Simulation summary

We ran DD-RSH-CAM on Cu_{La} in hexagonal lanthanum(III) oxide (P-3m1, trigonal) and found that its shortest Cu–O bond length, q = -1 is 1.92 Å, its magnitude of the Cu displacement from its lattice site for defect charge -1 is 1.01 Å, its shortest Cu–O bond length, q = -2 is 1.88 Å, its magnitude of the Cu displacement from its lattice site for defect charge -2 is 1.00 Å, its shortest Cu–O bond length, q = -4 is 2.22 Å and its magnitude of the Cu displacement from its lattice site for defect charge -4 is 1.55 Å.